Si(111) with a monolayer of H (one on each outermost Si atom), etch step (*Si)3Si(OCH3) + H2O(g) → (*Si)2Si(OCH3)(OH) + *SiH (H2O breaking the Si-Si back bond), 1.15 nm² cell
functional: r2SCAN+rVV10
remark: this method missed its lab check on barriers
activation energy Ea with respect to the adsorbed reactant state: 1.87 eV
transition-state energy minus the sum of the isolated reactant energies: 1.59 eV
backward activation energy Ea,b: 1.67 eV

amorphous SiO2 with 4.1 OH per nm², etch step (*O)2SiF2 + Cl2(g) → (*O)SiClF2 + *OCl (Cl2 breaking the Si-O back bond; once the site has reacted with 1 HF), at the Si that starts bonded to F at 1.57, F at 1.58, O at 1.60 and O at 1.61 Å, whose 1.60 Å bond breaks, 1.45 nm² cell
functional: RPBE//r2SCAN+rVV10
remark: r2SCAN+rVV10 missed its lab check on barriers; a higher saddle may lie on the way; a lower path may exist; a spin crossing wasn't calculated; one patch of a glass that a learned potential made; one site of one small amorphous model; the surface is metastable, as it has a lower form
activation energy Ea with respect to the adsorbed reactant state: 3.48 eV
transition-state energy minus the sum of the isolated reactant energies: 3.58 eV
backward activation energy Ea,b: 2.20 eV
overall forward barrier (maximum energy rise between any two states in reaction order): 3.58 eV

β-Si3N4(0001) with respective NH2 and NH surface densities of 6.0 and 6.0 nm⁻², reaction N-H* + SiH3Cl → N-SiH3* + HCl (first ligand exchange), 1.50 nm² cell
functional: RPBE//r2SCAN+rVV10
remark: r2SCAN+rVV10 missed its lab check on barriers
Ea (largest rise from a local minimum to a saddle point): 0.68 eV
energy of the activated complex with the isolated reactants taken as zero: 1.03 eV
reverse activation energy from an intermediate: 0.24 eV
effective barrier with desorption included (largest climb from any state to a later one along the reaction path): 1.03 eV

clean Ge(111)-2×2 with adatoms, reaction SiH2Br2(g) → SiH2Br* + Br* (dissociative adsorption; SiH2Br goes to the Ge rest atom and Br to the Ge adatom) at an adatom and the nearest rest atom (bare Ge and bare Ge), 1.66 nm² cell
functional: RPBE//r2SCAN+rVV10
remark: r2SCAN+rVV10 missed its lab check on barriers
energy barrier measured from the adsorbed state: 0.25 eV
ΔE‡ measured from the infinitely separated reactants: 0.50 eV
ΔE‡_rev: 1.00 eV
max(Ej − Ei) over all states i and later states j of the reaction path: 0.50 eV